DFT results

Compound	Symmetry	Method	Average volume per atom [Å3/atom]
Y4CoSi2	Pm	DFT (r2SCAN)	23.1